{"compound": "Ia-3 Lu2O3(110) on P-4m2 AlInAs2(112) [zincblende (110)]", "method": "r2SCAN+rVV10", "interfacial work of separation [J/m^2]": 0.85, "d_min (film–substrate) [Å]": 1.78, "interfacial dipole [eV]": -1.59}
{"compound": "P21/m MoTe2(001) on Cmce Ga(111)", "method": "r2SCAN+rVV10", "interfacial work of separation [J/m^2]": 0.64, "d_min (film–substrate) [Å]": 2.73, "CPD [eV]": 0.36}